Simulation summary

## Si7C [I-42m], neutral Va_Si (site 1 of 3), 32-atom simulation cell, Si-rich chemical potentials
r2SCAN meta-GGA results
defect formation energy: 3.62 eV

## Al3Cu2Ag3 [P3m1], neutral Al_Cu (next to 3 Al and 9 Cu), 32-atom simulation cell, with respect to the elemental phases
r2SCAN+D3(BJ) results
defect formation energy: -0.23 eV

## RhIr2RuLa6 [R3], neutral Va_Ir (next to 6 La and 1 Rh), 30-atom simulation cell, with respect to the elemental phases
r2SCAN meta-GGA results
defect formation energy: 1.38 eV

## Zn8Zr3Sc [P3m1], neutral Va_Zr (next to 1 Sc, 12 Zn and 3 Zr), 36-atom simulation cell, with respect to the elemental phases
r2SCAN meta-GGA results
defect formation energy: 1.67 eV

## Al3Ga5P2As6 [Pm], neutral Va_Ga (site 2 of 5), 32-atom simulation cell, with respect to the elemental phases
DFT (PBEsol) results
remark: doubtful
defect formation energy: 3.30 eV

## WZrN2 [P-6m2], neutral W_Zr, 32-atom simulation cell, with respect to the elemental phases
r2SCAN meta-GGA results
defect formation energy: 3.39 eV

## Ga8Cu4Y [C2/m], neutral Va_Ga (site 3 of 4), 26-atom simulation cell, with respect to the elemental phases
DFT (PBEsol) results
defect formation energy: 0.15 eV

## HfRhSn [P-62c], neutral Sn vacancy, 36-atom cell, from the pure elements
r2SCAN-L results
remark: doubtful: it includes the strain energy of another functional's geometry
defect formation energy: 2.38 eV

## MgPtSn [F-43m], neutral Sn vacancy, 24-atom cell, from the pure elements
HSE06 hybrid DFT results
remark: doubtful: it includes the strain energy of another functional's geometry
defect formation energy: 2.50 eV

## alpha-CuSr2B2O6, neutral Va_O (site 1 of 3), 44-atom simulation cell, with respect to the elemental phases
r2SCAN meta-GGA results
defect formation energy: 4.41 eV

## LiRuBi2O6 [P21/c], neutral O vacancy (4-fold site), 40-atom cell, from the pure elements
DFT (PBEsol) results
remark: not the ground state
defect formation energy: 2.93 eV

## Zn2HgPbTe4 [Pmm2], neutral Va_Te (next to 1 Hg, 1 Pb and 2 Zn), 32-atom simulation cell, with respect to the elemental phases
HSE06 hybrid DFT results
defect formation energy: 1.32 eV

## Cu3FrS2 [P-3m1], neutral O_i, 36-atom simulation cell, with respect to the elemental phases
r2SCAN+D3(BJ)-ATM results
defect formation energy: -0.17 eV

## GaAlAs2 [Cm], neutral As-on-Ga antisite, 40-atom cell, from the pure elements
optB86b-vdW results
remark: doubtful: it includes the strain energy of another functional's geometry
defect formation energy: 0.43 eV

## TaNbP2 [C2], neutral Nb vacancy (site 2 of 2), 36-atom cell, from the pure elements
PET-OMat-S (machine-learned potential) results
defect formation energy: 3.67 eV

## Y8CTe3S3 [R-3m], neutral Te_Y (5-fold site), 30-atom simulation cell, with respect to the elemental phases
DFT (PBEsol) results
defect formation energy: 2.13 eV

## Zr2TiC2 [C2/m], neutral C vacancy (next to 1 Ti and 5 Zr), 30-atom cell, from the pure elements
HSE06 hybrid DFT results
remark: doubtful: it includes the strain energy of another functional's geometry
defect formation energy: 2.40 eV

## GaPtV6 [Pm-3], neutral Va_Ga, 32-atom simulation cell, with respect to the elemental phases
DFT (PBEsol) results
defect formation energy: 3.91 eV

## BaH4O3 [Pmc2_1], neutral Va_O (4-fold site), 32-atom simulation cell, with respect to the elemental phases
vdW-DF results
remark: doubtful: it includes the strain energy of another functional's geometry
defect formation energy: 3.59 eV

## BiPd14Pt [Amm2], neutral Va_Pd (site 6 of 7), 32-atom simulation cell, with respect to the elemental phases
r2SCAN+SOC results
remark: doubtful: it includes the strain energy of another functional's geometry
defect formation energy: 0.66 eV

## GaZr3O [Cmcm], neutral Va_Zr (14-fold site), 30-atom simulation cell, with respect to the elemental phases
PET-OMat-S (machine-learned potential) results
defect formation energy: 2.17 eV

## MgScNO [P4/mmm], neutral N vacancy, 32-atom cell, from the pure elements
rVV10 results
remark: doubtful: it includes the strain energy of another functional's geometry
defect formation energy: 4.35 eV

## Zn4Pt3La2Mg [P-4m2], neutral La_Zn (site 2 of 3), 30-atom simulation cell, with respect to the elemental phases
DFT (PBEsol) results
defect formation energy: 0.57 eV

## YSc4AlN6 [Pm], neutral Al-on-Sc antisite (site 2 of 4), 24-atom cell, from the pure elements
rev-vdW-DF2 results
remark: doubtful: it includes the strain energy of another functional's geometry
defect formation energy: 2.07 eV

## AlAu2Y3 [P4/mmm], neutral B_i, 24-atom simulation cell, with respect to the elemental phases
HSE06 hybrid DFT results
remark: doubtful: it includes the strain energy of another functional's geometry
defect formation energy: 0.98 eV

## T2-Ta5B2Si, neutral B_Si, 32-atom simulation cell, with respect to the elemental phases
rev-vdW-DF2 results
remark: doubtful: it includes the strain energy of another functional's geometry
defect formation energy: 1.24 eV

## Sr3AlO4H [I4/mcm], neutral Sr vacancy (10-fold site), 36-atom cell, from the pure elements
vdW-DF-C09 results
remark: doubtful: it includes the strain energy of another functional's geometry
defect formation energy: 8.83 eV

## Zn4Y3Sr [P4/mmm], neutral Zn_Sr, 32-atom simulation cell, with respect to the elemental phases
SevenNet-l3i5 (machine-learned potential) results
defect formation energy: 0.44 eV

## Y3PdIn5 [P31m], neutral In interstitial, 27-atom cell, from the pure elements
DFT (PBEsol) results
remark: doubtful: a label or description may not fit the structure that was computed
defect formation energy: 2.29 eV

## MnSrAsO6 [P312], neutral Va_O, 27-atom simulation cell, with respect to the elemental phases
r2SCAN meta-GGA results
remark: doubtful
defect formation energy: -0.31 eV

## AlSc5YN7 [Cm], neutral Y_Sc (site 4 of 5), 28-atom simulation cell, with respect to the elemental phases
r2SCAN meta-GGA results
defect formation energy: 0.95 eV

## Pt2Sc3Mg [Pmc2_1], neutral Pt_Mg, 24-atom simulation cell, with respect to the elemental phases
r2SCAN meta-GGA results
defect formation energy: -0.46 eV